formula  space group  functional  result
VW<sub>2</sub>Mo  Immm  DFT (r2SCAN)  elastic constant C<sub>44</sub> 154 GPa; elastic constant C<sub>55</sub> 105 GPa; elastic constant C<sub>66</sub> 110 GPa
SrTaF7  P21/m  DFT (r2SCAN)  elastic constant C<sub>11</sub> 86.4 GPa; elastic constant C<sub>12</sub> 39.7 GPa; elastic constant C<sub>13</sub> 34.2 GPa; elastic constant C<sub>22</sub> 107 GPa; elastic constant C<sub>23</sub> 44.2 GPa; elastic constant C<sub>33</sub> 106 GPa
NZP-type SrZr<sub>4</sub>(PO<sub>4</sub>)<sub>6</sub>  -  DFT (r2SCAN)  elastic constant C<sub>15</sub> -1.5 GPa
Y<sub>6</sub>RhS<sub>5</sub>  C2/m  DFT (r2SCAN)  elastic constant C<sub>11</sub> 148 GPa; elastic constant C<sub>12</sub> 48.6 GPa; elastic constant C<sub>13</sub> 58.6 GPa; elastic constant C<sub>22</sub> 147 GPa; elastic constant C<sub>23</sub> 58.8 GPa; elastic constant C<sub>33</sub> 138 GPa